SrHgGeSe4 [No. 40], at p = 1 GPa; PBEsol; mean electron mass: 0.44 electron masses
C6H6N2O2S [No. 2]; r2SCAN+D3(BJ); mean electron mass: 2.49 electron masses
In2Ga3As2P3 [No. 44]; r²SCAN; mean electron mass: 0.08 electron masses
Cd2Mg6S5Te3 [No. 156], +1% isotropic strain within the (0001) plane; r²SCAN; mean electron mass: 0.29 electron masses